With PBEsol on HSE06 geometries, we obtain for Al on Zn's site next to a vacancy of Zn in wurtzite ZnO in P63mc (charge 0, spin 1/2, about C1 symmetry, nucleus: Zn with 4 O at 1.93 to 2.00 Å, 2.0 Å from the atom with the most spin) a CQ(⁶⁷Zn) of 13.1 MHz and a N↑ − N↓ in the atom's Voronoi cell of 0.012 electrons.